Compound  Case  Method  Remark  Stable charge state q for any EF in the a-InGaZn₄O₇ gap [e]
an O vacancy near the interface of amorphous Al2O3 on amorphous InGaZn4O7  1.9 Å into the amorphous Al2O3 from interface 1  DFT-r2SCAN  one site in one model; shallow levels aren't counted; a lower structure may be missing  2
interstitial H near the interface of amorphous HfO2 on amorphous InGaZn4O7  0.7 Å into the amorphous HfO2 from interface 2, bonded to 1 O at charge +1, bonded to 1 In + 1 Zn at charge -1  DFT-HSE06  one site in one model; shallow levels aren't counted  1